Computed values

NaLiTeO4 (I-4, no. 82) | DFT-PBEsol | lowest ω_opt(Γ) (< 0 if imaginary): 135.2 cm-1 | average ε_∞: 2.612 | orientationally averaged refractive index in the long-wavelength limit: 1.616 | birefringence (n_e − n_o): 0.032
BaPbWO6 (P312, no. 149) | DFT-r2SCAN | D_calc: 6.984 g/cm^3 | average distance from each atom to its closest neighbor: 2.046 Å | a: 5.539 Å | c-axis length: 5.587 Å | ⟨d⟩ from the Pb site to its 6 NNs: 2.168 Å
Rb2CdO2 (I4/mmm, no. 139) | PBEsol+D3 | volume: 22.7 Å^3/atom
chalcopyrite AgGaS2 (I-42d) | MS-PBEl (remark: doubtful: it includes the strain energy of another functional's geometry) | formation energy from the elements: -0.45 eV atom⁻¹; vs measured: formation enthalpy = -302.8 kJ/mol (298 K, EMF)
PbSnSSe (P2/m, no. 10) | PET-OMat-S (machine-learned potential) | VRH shear modulus G: 23.87 GPa | Hill-averaged Young's modulus: 61.09 GPa | Poisson's ratio (Hill): 0.280 | longitudinal sound speed in the polycrystalline material: 3.441 km/s | aggregate shear-wave velocity V_S: 1.903 km/s | θ_D from elastic constants: 209.1 K
SnHfO4 (Pmmm), on the lattice of SnGeO4 | DFT-PBEsol | lowest ω_opt(Γ) (< 0 if imaginary): -145.3 cm-1
MnOsAl (P4/nmm, no. 129), under uniaxial strain of -1% in the [100] direction | DFT-r2SCAN | c-axis length: 9.410 Å | D_calc: 12.06 g/cm^3 | average distance from each atom to its closest neighbor: 2.495 Å | shortest Al–neighbor distance in the first coordination shell: 2.487 Å | largest Al–ligand distance in the first coordination shell: 2.839 Å | average transverse strain: 0.349 %
Li2MgSiSe3S (P1, no. 1) | DFT-HSE06 | computed min. direct gap: 4.057 eV